## Ge-substituted GaSb (F-43m, Ga-site dopant fraction 6.25%, dopant concentration 1.1×10²¹ cm⁻³), ordered doping with neutral centers, lattice parameters constrained to undoped r2SCAN+rVV10 values, excluding spin-orbit coupling
r²SCAN results
remark: the same calculation in HSE06 missed its lab check
Moss–Burstein shift from rigid-band filling of the pure host to the same electron concentration: 0.712 eV
electron optical mass (pristine host, rigid-band model, same carrier concentration): 0.204 m₀
unscreened free-carrier plasma energy from rigid filling of the undoped host's conduction bands to the same electron concentration: 2.72 eV

## CdTe (F-43m) with Br on 3.12% of the Te sites (4.5×10²⁰ cm⁻³), periodic array of neutral dopants, at the undoped r2SCAN+rVV10 lattice, no spin-orbit coupling
TASK on r2SCAN geometries results
remark: the same calculation in HSE06 missed its lab check; the sampled k-points may miss some valleys
upward shift of the absorption onset energy (pristine host, same electron density, uniform neutralising background): 0.965 eV
electron effective mass from the plasma frequency (undoped host in jellium, same n): 0.394 m₀
unscreened plasma energy Ep of the undoped host with an equal conduction-electron density on a uniform positive background: 1.26 eV

## In-site-doped InSb (F-43m) with 4.5×10²⁰ Zn atoms per cm³ (3.12% of that sublattice), ordered doping with neutral centers, lattice parameters constrained to undoped r2SCAN+rVV10 values, excluding spin-orbit coupling
r²SCAN results
remark: the same calculation in HSE06 missed its lab check
upward shift of the absorption onset energy: 0.403 eV
optical m* for p-type carriers: 0.378 m₀
unscreened free-carrier plasma energy: 1.28 eV

## Cl-doped wurtzite CdS (P6₃mc) with Cl on 2.78% of the S sites (5.5×10²⁰ cm⁻³), ordered doping with neutral centers, lattice parameters constrained to undoped r2SCAN+rVV10 values, excluding spin-orbit coupling
r²SCAN results
remark: the same calculation in HSE06 missed its lab check
Moss–Burstein shift from rigid-band filling of the pure host to the same electron concentration: 1.090 eV
electron optical mass (pristine host, rigid-band model, same carrier concentration): 0.375 m₀
unscreened free-carrier plasma energy from rigid filling of the undoped host's conduction bands to the same electron concentration: 1.43 eV